| Crystal | System | Theory | Remark | Electric quadrupole coupling constant C_Q of the O-17 nucleus [MHz] |
|---|---|---|---|---|
| low-density non-crystalline InGaZnO<sub>4</sub> (mass density 5.24 g/cm³) | O atom (bonded to 2 In and 1 Ga; to 3 In and 1 Ga without the defect; 2.87 Å from the defect) at an O vacancy holding one H (charge -1; as H on metal; the missing O was bonded to 2 In and 1 Ga; nearest metals In at 1.6 Å, In at 2.0 Å, In at 2.9 Å, In at 3.5 Å and Ga at 3.5 Å) | HSE06 on r²SCAN geometries | such values missed their lab check; a learned potential made the glass; metals trap two of the electrons, and in HSE06 such forms are almost never as stable as charge +1 | 4.69 |